We ran r2SCAN ΔSCF on r2SCAN+rVV10 geometries on a surface Ga atom (bonded to 3 N, and to N of the adsorbate; 0.1 Å below the adsorbate-free surface's top heavy atom) beside intact adsorbed HNMe2 on bare GaN(10-10) (coverage 1.01 per nm²) (remark: its lab check passed, but had no case like this; its calibration, in a metal, may not carry over) and found that its E_B(Ga 2p3/2) (adsorbate-free surface E_vac = 0, calibrated to one experimental line) is 1121.79 eV. When a Ga atom (in C4H10GaO3; bonded to O and C, and to 2 O of the surface) of the adsorbed product of the step O-GaEt2* + O3 → O-GaEt(OOOEt)* (earlier: GaEt3 binds at O-H and loses Et as C2H6) on α-cristobalite SiO2(101) with 4.9 single silanols per nm² (coverage 0.61 per nm²) is calculated with HSE06 ΔSCF on r2SCAN+rVV10 geometries (remark: its lab check passed, but had no case like this; its calibration, in a metal, may not carry over; the product may have lower forms), the E_B(Ga 2p3/2) (adsorbate-free surface E_vac = 0, calibrated to one experimental line) is 1123.47 eV. We ran r2SCAN ΔSCF on r2SCAN+rVV10 geometries on a surface Ga atom (bonded to 4 O; 0.7 Å below the adsorbate-free surface's top heavy atom) beside intact adsorbed MoF6 on adsorbate-free β-Ga2O3(010) (coverage 0.73 per nm²) (remark: its lab check passed, but had no case like this; the surface is metastable, as it has a lower form; partly dissociated, with a bond stretched by over 18%; its calibration, in a metal, may not carry over; at best metastable, as a reacted form is lower; a bond of the surface opens) and found that its E_B(Ga 2p3/2) (adsorbate-free surface E_vac = 0, calibrated to one experimental line) is 1123.61 eV.